First-principles data

Q: What does DFT (PBEsol) give for the (112̄0) InGa₂Al₂Sb₅ surface [R3m] (4.4 Å thick film)?
A: The electron affinity is 3.8 eV.

Q: What does DFT-LDA give for the (110) chalcopyrite copper aluminum disulfide surface (3.7 Å thick film)?
A: The electron affinity is 3.3 eV.

Q: What does DFT (PBE) give for the (112̄0) CaMg₂Bi₂ surface [P3̄m1] (9.5 Å thick film)?
A: The electron affinity is 3.4 eV.

Q: What does DFT (PBE) give for the (010) surface of Ga2AsP [Cm] (17.6 Å film)?
A: The electron affinity is 3.8 eV.

Q: What does DFT-LDA give for a sheet of ZnPbO2 (remark: doubtful)?
A: The electron affinity is 2.5 eV.

Task: estimate the DFT (PBEsol) result for the (112̄0) MgScAlO₄ surface [R3m] (4.9 Å thick film).
Answer: electron affinity 2.1 eV

Q: What does PBEsol+D3(BJ) give for the (001) surface of BaH2 [Pnma] (3.9 Å film)?
A: The electron affinity is 1.2 eV.

Q: What does r2SCAN meta-GGA give for the (010) surface of Na5LiC6 [Imm2] (6.1 Å film)?
A: The electron affinity is 0.9 eV.

Q: What does PW91 give for a thin film exposing the (112̄0) face of ScInN₂ (≈7 Å thick, Sc → Y substitution at the outermost Sc sites)?
A: The electron affinity is 3.0 eV.

Task: estimate the DFT (PBEsol) result for the (112̄0) In₂AlSb₂As surface [P3m1] (6.6 Å thick film).
Answer: electron affinity 4.7 eV

Task: estimate the DFT (PBEsol) result for the (112̄0) Cd₂SeTe surface [R3m] (8.9 Å thick film).
Answer: electron affinity 4.2 eV

Q: What does PBE+D3(BJ) give for an ultrathin sheet of ZrSnS₄ [C2/m] (2L)?
A: The electron affinity is 6.2 eV.

Task: estimate the DFT (PBE) result for a thin film exposing the (110) face of mercury telluride (≈7 Å thick, Te → S substitution at the outermost Te sites).
Answer: electron affinity 5.2 eV

Task: estimate the r2SCAN meta-GGA result for the (112̄0) In₂GaP₃ surface [P3m1] (8.1 Å thick film).
Answer: electron affinity 3.9 eV

Task: estimate the DFT-LDA result for a sheet of SnBiSbTe4 [R3m] (1 layer) (remark: doubtful).
Answer: electron affinity 4.5 eV

Task: estimate the r2SCAN+D4 result for the (110) beta-cristobalite silica surface [I4̄2d] (8.8 Å thick film).
Answer: electron affinity 4.1 eV
Measurements on SiO2 (amorphous) find an electron affinity of 0.9 eV (298 K).